## gas-phase oxidative addition Cu(hfac) + H2O → CuH(hfac)(OH), hfac: hexafluoroacetylacetonate
ωB97X-D3(BJ) results
remark: a species has a lower, rearranged form
oxygen–hydrogen distance across the broken bond in the product: 1.93 angstrom
BO_Mayer(O–H) of the broken bond in the product: 0.13
Cu–O internuclear separation for the product's new bond: 1.76 angstrom
Mayer bond order between the newly bonded Cu and O atoms in the product: 1.03
Cu–H internuclear separation for the product's new bond: 1.41 angstrom
Mayer bond order between the newly bonded Cu and H atoms in the product: 0.77

## the second transition state in the aqueous oxidation of the Si-H bond of SiH2(GeH3)-H (a cluster model of SiGe) by peracetic acid with HF, 3 further explicit waters, etchant at 1 mol/L, its parts already together, multistep oxidation; at this point: H-O forms, Si-H breaks and O-O breaks
ωB97M-V/SMD//B3LYP-D4 results
Wiberg bond index (WBI) for the Si-H bond to the departing group: 0.67
central Si atomic charge (IAO): 0.72 e
IAO charge q(H) of the leaving atom: -0.14 e

## a free-standing (001) film of 6 cation layers cut from monoclinic (P21/c) ZrO2, 2×1 cell, bare, doped with 1 Zn for Zr and 1 O vacancy per 54 Å² cell, dopants in the outermost cation layer
PBEsol on r²SCAN+rVV10 geometries results
remark: not checked against measurements
energy of solution with wurtzite ZnO as reactant and monoclinic ZrO₂ as product: -0.093 eV per Zn
Δ(E_vac,near − E_vac,far) on doping (faces near to and far from the dopants): -0.53 eV

## HfSiO₄ [I4₁/amd, tetragonal], gold interstitial defect
r²SCAN results
QTAIM charge of the Au atom with the defect in the +3 charge state: 1.08 e
QTAIM charge of the Au atom with the defect in the +2 charge state: 0.71 e
QTAIM charge of the Au atom with the defect in the +1 charge state: 0.31 e
QTAIM charge of the Au atom with the defect in the -1 charge state: -0.61 e

## gas-phase protolysis SiH3N(CH3)2 + CH3CH(CH3)OH → SiH2(N(CH3)2)(OCH(CH3)2) + H2
ωB97X-D3(BJ) results
distance between the Si and H atoms of the reacting bond in the first reactant: 1.49 angstrom
MBO of the reacting Si–H bond in reactant 1: 0.95
Hirshfeld atomic charge on silicon in reactant 1: 0.34 e
d(H–O) of the reacting bond in the second reactant: 0.96 angstrom
MBO of the reacting H–O bond in reactant 2: 0.98

## amorphous InGaZnO₄ with a surface OH density of 6.9 nm⁻², C atom (in C6H17N2OZr; bonded to 3 H and N; one of 2 alike) of the adsorbed product of the step O-Zr(NEtMe)3* + H2O → O-Zr(NEtMe)2(OH)* + HNEtMe (earlier: Zr(NEtMe)4 binds at O-H and loses NEtMe as HNEtMe), coverage 0.86 per nm²
r²SCAN ΔSCF on r²SCAN+rVV10 geometries results
remark: not checked against measurements; one small patch, and a learned potential made the glass; the surface is metastable, as it has a lower form; the product may have lower forms
C 1s core-level binding-energy shift relative to C bonded to 3 H and N in gaseous Zr(NEtMe)4, averaged over 4 such atoms: -0.30 eV
initial-state part of the C 1s shift (relative to C bonded to 3 H and N in gaseous Zr(NEtMe)4, a mean over 4 such atoms): 0.55 eV
final-state (screening) part of the C 1s shift (relative to C bonded to 3 H and N in gaseous Zr(NEtMe)4, a mean over 4 such atoms): -0.85 eV

## B in-diffusion at γ-TiAl(110) with Al termination, indices of the four-atom cell, 1.5 B atoms/nm², from its most stable site up to 2.15 Å deep to that 2.15 to 5 Å deep
r²SCAN+rVV10 on rescaled rev-vdW-DF2 geometries results
remark: not checked against measurements; the slab may have a lower magnetic state; a whole plane shifted sideways, so it may depend on the slab's size
zero-point-exclusive overall barrier height: 2.38 eV

## Pd segregant at the Σ11 (113)[11̄0] STGB in fcc Ir, most stable site, one solute atom per 0.86 nm²
r²SCAN results
nearest Ir neighbour distance from the Pd solute: 2.75 angstrom
Bader charge of solute Pd: 0.05 e
volume of the Voronoi polyhedron around the Pd solute: 15.4 Å^3

## amorphous InGaZnO_x (In/Ga/Zn molar ratio 3/1/2), Zn atom (bonded to 4 O; 2.64 Å from the defect) at interstitial H (charge -1; as a hydroxyl; nearest metals Zn at 2.6 Å, In at 2.8 Å, Ga at 2.8 Å, In at 2.8 Å and Zn at 2.9 Å)
HSE06 on r²SCAN geometries results
remark: such values missed their lab check; a learned potential made the glass; it may ionize in a larger cell; metals trap two of the electrons, and in HSE06 such forms are almost never as stable as charge +1
⁶⁷Zn quadrupolar coupling constant C_Q: -29.3 MHz

## amorphous oxide of Ga and Zn in the atomic ratio 1:5, O atom (of a hydroxyl; neighbours Ga at 1.89 Å (which has 4 O), Zn at 1.96 Å (4 O); H at 0.988 Å; 0.99 Å from the defect) at interstitial H (charge +1; as a hydroxyl; nearest metals Ga at 2.3 Å, Zn at 2.6 Å, Ga at 2.7 Å, Zn at 2.9 Å and Zn at 3.1 Å)
r²SCAN with half a core hole results
remark: such values missed their lab check; a learned potential made the glass
O K-edge XANES onset shift (same atom, with defect minus without): 1.96 eV
defect-induced shift of the same atom's O K-edge absorption centroid: 1.22 eV

## NiSi [Pnma, orthorhombic], vanadium at the nickel position
optB86b-vdW on r²SCAN geometries results
remark: not checked against measurements
heat of solution of vanadium (references: bulk V and bulk Ni): 1.19 eV

## Ge [Fd3̄m, cubic], Ge-site B impurity at the 90-degree Shockley partial dislocation, Burgers vector 1/6⟨112⟩, line along ⟨110⟩, glide plane (111), core structure: glide set, with the single-period reconstruction, one defect per 16.1 Å of line
HSE06 on r²SCAN geometries results
remark: the same calculation in r2SCAN missed its lab check in Si; an electronic state is unsure
dislocation binding energy of the defect with charge -1, positive if attractive: 0.41 eV

## zinc-blende ZnSe [F-43m], Li on Zn's site next to a vacancy of Zn, charge -1, Cs symmetry
PBEsol at r²SCAN's lattice results
mean Li–Se distance over 3 neighbors of the defect Li atom in a 64-site cell with one k-point: 2.470 angstrom

## β-Ga2O3 [C2/m], Al on Ga's site next to Mg on Ga's site, charge 0, spin 1/2, on the Ga site with 6 O at a mean 2.00 Å and the Ga site with 6 O at a mean 2.00 Å, about C1 symmetry
PBEsol on HSE06 geometries results
N↑ − N↓ summed over all Al atoms: -0.01 electrons
N↑ − N↓ summed over all Ga atoms: -0.01 electrons
N↑ − N↓ summed over all Mg atoms: 0.00 electrons
N↑ − N↓ summed over all O atoms: 1.02 electrons

## fluorinated bixbyite In₂O₃(111) with 3.4 F/nm², reaction In(OH)2* + F* + H2O(g) → In(OH)3* + HF(g) at a top In atom (originally bonded to 3 O and 3 F), 1.78 nm² cell
HSE06-D3(BJ)//r²SCAN+rVV10 results
remark: not checked against measurements
reaction energy of ligand uptake: 0.21 eV

## Si(110) with a single fluorine atom chemisorbed on each first-layer silicon atom, etch step H(g) → H (on the site's own Si), with none of the surface's bonds parted (the first reaction of H• near the Si-Si chain bond of (*Si)(*SiF)2SiF), 1.25 nm² cell
r²SCAN+rVV10 results
ΔZPE_rxn (separated reactants → product): 0.15 eV